Relaxed structures from a DFT study of the gas-phase protolysis TaH3Cp2 + HBr → TaH3CpBr + CpH

They can include metastable forms and fragments. Learned potentials proposed many of the starting structures.

A free molecule (1 Br, 5 C, 8 H and 1 Ta atoms, singlet), relaxed in ωB97X-D3(BJ):
15
pbc="F F F"
Ta 1.006 0.621 -0.001
Br 3.415 0.375 -0.351
C 0.039 -1.475 0.429
H 0.676 -2.254 0.85
C -0.135 -1.197 -0.955
H 0.347 -1.725 -1.779
C -1.008 -0.082 -1.074
H -1.345 0.372 -2.003
C -1.37 0.331 0.238
H -2.034 1.156 0.488
C -0.727 -0.533 1.168
H -0.813 -0.485 2.251
H 0.258 2.137 0.397
H 1.034 1.077 1.688
H 0.655 1.685 -1.344
